Simulation summary

| Compound | Symmetry | System | Method | Remark | Result |
|---|---|---|---|---|---|
| monoclinic ZrMo₂S₈ | C2/m, monoclinic | - | r²SCAN-L | - | density of states within about 0.4 eV of the Fermi energy 0.203 states/eV per atom |
| Ca3NiMnO6 | R-3c | -1.2% biaxial strain in the (11-20) plane | PBEsol+DMFT | not the ground state | largest long-lived d-shell local moment in the paramagnetic state 2.924 μB; maximum instantaneous local moment of a d shell 3.120 μB |